Simulation summary

| compound | space group | case | method | remark | resonance frequency for phonon scattering [THz] |
|---|---|---|---|---|---|
| 4H-SiC | P63mc | Pt on C's site, 4H polytype, quasi-cubic (k) C site, neutral | r2SCAN + T-matrix | not checked against measurements | 3.2 |